gas-phase dissociation TiCpF → TiF + Cp / ωB97M-V//ωB97X-D3(BJ) (remark: not checked against measurements) / bond dissociation energy at 0 K: 4.39 eV